Simulation summary

Ni6In5Sn in R32 by MACE-MPA-0 (machine-learned potential) -> bulk modulus 85 GPa
SrZnAsF in P4/nmm, on the lattice of BaZnAsF by PET-OMAD-S (machine-learned potential) (remark: without LO-TO splitting) -> top zone-centre optical mode 246 cm⁻¹
TaV2 in Cmcm by SG4 -> N(E) within ~0.2 eV of EF 1.605 states/eV per atom
SnGe in Imm2, +2.25% shear strain between [010] and [100] by DFT-r2SCAN -> calculated bandgap 0.00 eV
Hf2GeSiO8 in Cmm2 by MACE-MPA-0 (machine-learned potential) -> isotropic shear modulus μ (Hill approximation) 118.0 GPa, Young's modulus E in the Hill approximation 297.8 GPa, VRH Poisson's ratio 0.261, polycrystalline P-wave velocity 6.915 km s⁻¹, S-wave velocity of the polycrystalline material 3.930 km s⁻¹, Debye temperature from elastic constants 592.1 K
Sr2Ga2Al2TeS7 in Cm by DFT-PBEsol -> effective mass of electrons 0.38 m0
LaYTl2Te4 in P2/m by DFT-PBEsol (remark: doubtful) -> mean high-frequency relative permittivity 10.35, direction-averaged n(0) 3.217
Cs2SrPb2Se4 in C2/m by DFT-HSE06 (remark: without LO-TO splitting) -> top zone-centre optical mode 180 cm⁻¹
CoIr3Sb4Te4 in R3, +1.2% biaxial strain in the (0001) plane by HSE03 -> calculated bandgap 0.98 eV
Hf3PtSe8 in P-3m1 by HISS -> calculated bandgap 1.04 eV
ThOHI in R-3m by HSE06+D3(BJ) -> V/N 18.8 A^3/atom
LaYV2O8 in I-4 by DFT (LDA) -> harmonic average of the effective mass of holes over crystal directions 2.026 m0